First-principles data

At the DFT-PBE level, Heusler TiRu2Al shows a density of states within about 0.2 eV of the Fermi energy of 0.911 states/eV per atom and an average electron speed at the Fermi level of 3.287 10⁵ m/s. When ZnSe (F-43m) is measured, the band gap is 2.8 eV (0 K). According to DFT-PBE, zinc-blende ZnSe (F-43m) has a calculated bandgap of 1.16 eV. According to DFT-PBEsol, defect chalcopyrite ZnGa2S4 (remark: without LO-TO splitting) has a highest phonon wavenumber at q = 0 (without LO–TO splitting) of 362 cm-1. According to GW (G0W0 from PBE), Li2GeN2 (I4/mmm) has a calculated minimum direct energy gap of 3.716 eV.